{"compound": "NiAu4Cu2", "space_group": "I4/mmm, #139", "system": "neutral Ni vacancy (V_{Ni}), 28-atom cell", "method": "DFT (r2SCAN)", "mean outward shift of the defect site's first shell of neighbours [Å]": -0.019, "largest shift of a host atom [Å]": 0.056}
{"compound": "Mo2Ru3Si3Ge2", "space_group": "P2/m, #10", "system": "neutral Si vacancy (V_{Si}) (next to 2 Ge, 4 Mo, 4 Ru and 4 Si), 30-atom cell", "method": "DFT (r2SCAN)", "mean outward shift of the defect site's first shell of neighbours [Å]": -0.041, "largest shift of a host atom [Å]": 0.157}
{"compound": "Hf2MoN3", "space_group": "P-6m2, #187", "system": "neutral N vacancy (V_{N}) (site 2 of 3), 48-atom cell", "method": "DFT (r2SCAN)", "mean outward shift of the defect site's first shell of neighbours [Å]": -0.013, "largest shift of a host atom [Å]": 0.137}
{"compound": "Hf2ZrTiSe8", "space_group": "P3m1, #156", "system": "neutral Se vacancy (V_{Se}) (site 4 of 8), 36-atom cell", "method": "r2SCAN+D3(BJ)", "mean outward shift of the defect site's first shell of neighbours [Å]": 0.307, "largest shift of a host atom [Å]": 0.328}
{"compound": "RhCu2Zn5", "space_group": "C2/m, #12", "system": "neutral Zn on the Rh site (Zn_{Rh}), 32-atom cell", "method": "DFT (r2SCAN)", "mean outward shift of the defect site's first shell of neighbours [Å]": 0.027, "largest shift of a host atom [Å]": 0.041}
{"compound": "silicon pyrophosphate", "space_group": "P21/c, #14", "system": "neutral O vacancy (V_{O}) (site 3 of 4), 40-atom cell", "method": "hybrid DFT (HSE06)", "remark": "doubtful: the result may have an error that comes from the set-up or the analysis", "mean outward shift of the defect site's first shell of neighbours [Å]": -0.124}
{"compound": "In5AlN5As", "space_group": "P1", "system": "neutral In vacancy (site 3 of 5), 24-atom cell", "method": "DFT (r2SCAN)", "mean outward shift of the defect site's first shell of neighbours [Å]": 0.215, "largest shift of a host atom [Å]": 0.337}
{"compound": "InAl2As3", "space_group": "P1, #1", "system": "neutral As vacancy (V_{As}) (site 4 of 6), 24-atom cell", "method": "DFT (r2SCAN)", "mean outward shift of the defect site's first shell of neighbours [Å]": -0.185, "largest shift of a host atom [Å]": 0.722}